Calculations on a neutral Mg-on-In antisite (MgIn) in In4Mg5Pd4 in P-1, No. 2 (26-site supercell, all Δμ = 0 relative to the elemental phases) with r2SCAN+SOC (remark: doubtful: it includes the strain energy of another functional's geometry) yield an E_form of -0.23 eV. With HSE06, we obtain for a (11-20)-oriented InScSe2 surface in R3m, No. 160 (film thickness 3.8 Å) a mean nearest-neighbour (NN) spacing of 2.709 Å, a z_max − z_min of the slab's atomic positions of 2.172 Å and a minimum nearest-neighbour distance of 2.570 Å. Calculations on Rb2Se5Si2 in C2/c, No. 15 with r²SCAN yield a computed largest gap near EF of 2.963 eV and a computed occupied-unoccupied gap of 2.963 eV. Calculations on a neutral missing S atom (VS) (6-fold site) in Ba6S8Zr in Fm-3m, No. 225 (30-atom host supercell) with MS1 yield a total magnetization of the cell of 0.002 Bohr magnetons and a largest single-site spin moment (m_max) of 0.000 Bohr magnetons. Calculations on As3Ga5PSb in Imm2, No. 44 with SevenNet-0 (machine-learned potential) yield a heat of formation of -0.30 eV atom⁻¹. Calculations on the (11-20) surface of MnPdS2 in R-3m (9.3 Å film) with MACE-MPA-0 (machine-learned potential) yield a surface energy γ of 0.62 J/m^2. Calculations on a (11-20)-oriented ordered Ba0.5Ca0.5S surface in P63/mmc, No. 194 (film thickness 4.2 Å) with PBEsol yield a valence band maximum below the vacuum level of 4.00 eV. Calculations on the neutral H self-interstitial (H(i)) in AgCr2H4O10Sc in P-1, No. 2 (36-atom host supercell) with AM05 yield a total magnetization of the cell of 1 Bohr magnetons.